Calculated properties

PBEsol on HSE06 geometries gives the silicon–fluorine complex (Si_C–F_i) in 4H-SiC (P63mc) (4H polytype, charge 0, spin 1/2, on the hexagonal site of C, about Cs symmetry, nucleus: C with 4 Si at 1.86 to 1.90 Å, 3.17 Å from the atom with the most spin) (remark: this charge is never the stable one) a ¹³C Fermi contact term a of 15.5 MHz, a b(¹³C) (where A∥ = a + 2b) of 5.93 MHz and a site spin magnetisation (Voronoi-cell integration) of 0.058 electrons.

r²SCAN+rVV10 on rescaled rev-vdW-DF2 geometries predicts that fluorine interstitial in the subsurface region of Mo(111) (1.9 F atoms/nm², most stable site 2.15 to 4.3 Å deep) (remark: the same calculation in rev-vdW-DF2 missed its lab check on pure metals) has an E_abs of F (gas ref. HF − 0.5 H2, exothermic negative) of 3.72 eV and a relative energy (on-surface fluorine taken as zero) of 5.45 eV.